Computed values

bare anatase TiO2(101), ordered monolayer of the phosphonic acid C12H27O3P (R-PO(OH)2 → RPO3H* + H*, R = dodecyl, H* on a surface anion), 3.45 molecules per nm², 2 per cell | r2SCAN+rVV10 on rev-vdW-DF2 geometries (remark: not checked against measurements) | SAM formation energy per molecule vs the unfunctionalized surface and gas-phase precursor (negative if exothermic) -3.28 eV
amorphous SiO₂ slab bearing 4.1 OH per square nanometer of surface, band of the antisymmetric Si-O stretch of O bonded to two Si (the higher in wavenumber of 2 such; one mode per cell) at the reacting site after the step O-H* + O-SiH3* → (O)2SiH2* + H2 (earlier: SiH3(NiPr2) binds at O-H and loses NiPr2 as HNiPr2), cell covering 1.5 square nanometres | rev-vdW-DF2 (remark: such values missed their lab check in r2SCAN+rVV10; one small patch, and a learned potential made the glass; the product may have lower forms) | ω_harm 1048 cm-1
β-silicon nitride, Si-site Ag, net magnetization 1 μB (q = -2), 0 μB (q = -3) | DFT-HSE06 (remark: such barriers missed their lab check, and real ones can be far lower) | height of the crossing point above the initial-state minimum in the configuration coordinate diagram, electron capture at q = -2 1.85 eV | electron capture barrier from Marcus theory (initial charge state -2) 1.37 eV | Marcus hole-capture barrier, q = -3 2.46 eV
the gas-phase dissociative ionization e⁻ + ZrCl(NH2) → Zr(NH2) + Cl⁺ + 2 e⁻ | PBE0-D3(BJ)//ωB97X-D3(BJ) (remark: not checked against measurements; a ground state's spin is unsure) | minimum energy thermochemically required for the reaction at 0 K 18.32 eV
gas-phase reaction IrF4 → IrF3 + F | optB88-vdW//PBE0-D3(BJ) (remark: not checked against measurements) | 298 K enthalpy of reaction 426.4 kJ mol⁻¹
corundum (alumina), C at an interstitial site, total magnetic moment 0 μB for q = +2 and 1 μB for q = +1, metastable configuration at q = +2 | DFT-r2SCAN (remark: the same atoms are lower as another defect; one charge is never the lowest (negative U); from an extrapolated curve; such values missed their lab check) | lattice relaxation energy in charge state +1, starting from the relaxed structure of charge state +2 4.82 eV | SHR in charge state +1, from the geometry of charge state +2 81
subsurface interstitial C under the Ni/Si-terminated NiSi(111) surface, axes b < a < c, 1.3 C atoms/nm², most stable site 2.15 to 4.3 Å deep | BEEF-vdW on rescaled rev-vdW-DF2 geometries (remark: the same calculation in rev-vdW-DF2 missed its lab check on pure metals) | absorption energy (μ_C = E(CH₄) − 2 E(H₂), gas-phase references, exothermic negative) 3.45 eV | energy referenced to carbon adsorbed on the surface 1.51 eV
[NbO(C₂H₆O₇P₂)(OH)(H₂O)₂](aq), distorted octahedral, singlet, ligand bound by 2 phosphoryl O, protonated at alcohol O and phosphoryl O ×2; ligand, in any protonation state: 1-hydroxyethane-1,1-diphosphonate | ωB97M-V/SMD//B3LYP-D4 with no outer waters | lowest Wiberg bond order from Nb to the ligand's phosphoryl O 0.49 | highest Wiberg bond order from Nb to the ligand's phosphoryl O 0.63 | Nb–O(oxo) WBI 1.89 | Wiberg bond index (WBI) between Nb and the hydroxo ligand 0.95 | WBI_min(Nb–OH2) 0.19 | max. WBI(Nb–OH2) 0.34
gas-phase ion-pair formation e⁻ + EtCOOH → CH3CH2CO2⁺ (rearranged) + H⁻ + e⁻, parent molecule: propionic acid | B2GP-PLYP-D3(BJ)//ωB97X-D3(BJ) (remark: not checked against measurements) | minimum energy thermochemically required for the reaction at 0 K 11.03 eV
non-crystalline In–Ga–Zn oxide with [In]:[Ga]:[Zn] = 1:3:2, Ga atom (neighbours O at 1.82, 1.85, 1.86 and 1.91 Å; nearest metal Zn at 3.13 Å; 4.74 Å from the defect) at an O vacancy holding one H (charge 0; as H on metal; the missing O was bonded to 2 In and 1 Ga; nearest metals In at 1.7 Å, In at 2.0 Å, Ga at 2.2 Å, Zn at 3.4 Å and Zn at 3.5 Å) | LAK on r2SCAN geometries (remark: a learned potential made the glass; this form is never the stable one in HSE06) | site-projected s spin magnetisation (PAW sphere) 0.002 electrons | spin-up minus spin-down p occupancy of the atom's PAW sphere 0.002 electrons | d spin density integrated over the atom's PAW sphere 0.001 electrons
dissociative attachment process e + CFCl₃ → Cl + CFCl₂⁻ in the gas phase | PBE0-D3(BJ)//ωB97X-D3(BJ) (remark: not checked against measurements) | minimum energy thermochemically required for the reaction at 0 K 1.25 eV
acetic acid adsorbed on aminated monoclinic HfO2(001), with 3.8 bridging NH2 and 3.8 bridging OH per nm², coverage 0.95 per nm², intact | rev-vdW-DF2//r2SCAN+rVV10 (remark: not checked against measurements; the surface is metastable, as it has a lower form; at best metastable, as a reacted form is lower in r2SCAN+rVV10; a bond of the surface opens) | E_slab+ads − E_slab − E_ads,free -0.96 eV
the aqueous equilibrium [Mg(H2O)6]²⁺ + C2H6O7P2²⁻ ⇌ [Mg(C2H6O7P2)(H2O)4] + 2 H2O, ligand, in any protonation state: 1-hydroxyethane-1,1-diphosphonate | ωB97M-V/SMD//B3LYP-D4 with 12 explicit outer waters (remark: this method missed its lab check; the method's mean absolute error on like measurements is 1.8 log units) | log10 of the stability constant at 25 °C 6.4 | standard Gibbs energy of reaction (ΔrG°) at 25 °C -36.8 kJ mol⁻¹
free pair of neutral boron and titanium atoms, screened-to-unscreened ratio of the internuclear potential, for the lowest state found | scalar-relativistic r2SCAN (remark: not checked against measurements) | screening function at an interatomic distance of 0.35 Å 0.160 | screening function at an interatomic distance of 0.4 Å 0.131 | screening function at an interatomic distance of 0.45 Å 0.109 | screening function at an interatomic distance of 0.5 Å 0.0924
c-CH₂CH₂CHCHCH/W(110) | rev-vdW-DF2 | net charge of the adsorbed species by Bader analysis -0.95 e | ΔΦ (after minus before adsorption) at one adsorbate per 1.14 nm² -0.79 eV | ω_max of the adsorbate (harmonic) 3029 cm-1
reaction Cu(hfac)(vtms)(g) + 3/2 [Al(N(CH3)2)3]2(g) + 7/2 H2(g) → CuAl2(s) + Al(N(CH3)2)2(hfac)(g) + vtms(g) + 7 HN(CH3)2(g), hfac: hexafluoroacetylacetonate, vtms: vinyltrimethylsilane, SiC5H12 | rev-vdW-DF2 (remark: this method missed its lab check, putting depositions too far uphill) | reaction energy without zero-point or thermal corrections 2.10 eV | thermodynamic driving force as ΔG of reaction at 200 °C, each gas at 1 bar -0.66 eV | thermodynamic driving force as ΔG of reaction at 300 °C, each gas at 1 bar -1.32 eV | thermodynamic driving force as ΔG of reaction at 400 °C, each gas at 1 bar -1.97 eV
gaseous Bi(OMe), name: methoxobismuth | ωB97M-V//ωB97X-D3(BJ) | energy change of the cation on relaxation from the neutral geometry -0.19 eV | energy change of the anion on relaxation from the neutral geometry -0.07 eV
reactant complex of the gas-phase protolysis Ir(acac)(CO)2 + HN(CH3)2 → Ir(N(CH3)2)(CO)2 + Hacac, singlet; Hacac: acetylacetone (enol), acac: acetylacetonate | PW6B95-D3(BJ)//ωB97X-D3(BJ) (remark: not checked against measurements) | relative enthalpy ΔH at 298 K (isolated reactants taken as zero) -9.3 kJ mol⁻¹
zirconium interstitial embedded in the layer of an unsupported 1T-ZrSe₂ monolayer | rev-vdW-DF2 (remark: a shallow level, mostly set by the cell's size; depends on the cell's size; such values missed their lab check) | E(+1/+2) - E_VBM 0.07 eV | E_CBM - E(+1/+2) 0.39 eV | Fermi-level position of the +2/+1 charge-state transition, with the vacuum level as zero -5.69 eV
vacuum-separated ZrO₂ (001) slab containing 6 cation planes and constructed from the non-centrosymmetric orthorhombic structure (space group Pca2_1), polar axis c, 1×2 cell, with 2 × (OH⁻ added on the positive face and H⁺ added on the negative face), doped with 1 Al for Zr and 1 interstitial H per 53 Å² cell, dopants in the middle layers | r2SCAN+rVV10 (remark: not checked against measurements) | average effective coordination number of Al 5.8 | average length of the bonds formed by aluminum 1.934 angstrom | average Bader charge of Al 2.52 e | min. Al–H dist. 2.26 angstrom | mean change of the bond vectors well away from the dopants 0.03 angstrom
gaseous C6F14⁻, doublet, much stretched, anion of: perfluorohexane | ωB97X-D3(BJ) | minimum stockholder (Hirshfeld) spin population at an individual C atom 0.00 | maximum Hirshfeld atomic spin population for C 0.46
antiperovskite Y₃TlC, structure optimized with r2SCAN | r2SCAN + Boltzmann transport with a constant mean free path (remark: this method missed its lab check; its Fermi surface is small, so slight doping could change this greatly) | apparent Hall density at T = 295 K based on the magnitude of the average RH 0.0245 ×10²² cm⁻³ | Hall mobility at 295 K normalized to a 1 nm mean free path 6.79 cm2/V·s
gaseous SnF(NH2)3⁻, doublet, anion of: triamidofluorotin | ωB97X-D3(BJ) | Hirshfeld charge on Sn 0.32 e | Hirshfeld charge on F -0.43 e | least positive Hirshfeld partial charge on an amido (NH2) ligand -0.31 e | max q_Hirshfeld(NH2 ligand) -0.29 e | Hirshfeld atomic spin population of tin 0.57 | Hirshfeld atomic spin population of fluorine 0.10
bare Cu(111) as against amorphous HfO₂ with 6.7 × 10¹⁴ OH/cm², initial uptake of HfCl4 after the inhibitor 2,2,6,6-tetramethyl-3,5-heptanedione (enol) (100 Pa; a full layer wherever it stays), precursor pressure at the surface 10 Pa | transition-state theory on r2SCAN+rVV10 (no better than guessing on published processes) (remark: this method missed its lab check on sticking probabilities; first steps on ideal surfaces, not a film's selectivity; one patch of a glass that a learned potential made; the limits are for a further step that takes 1 s or no time; this approach missed its lab check on selectivity; uptake on Cu(111) may be too high) | lower estimate of log10 of the relative uptake rate, Cu(111) vs. HfO₂, at T = 150 °C 3.3 | upper limit of log10(R_Cu(111)/R_HfO₂) for uptake at 150 °C 5.5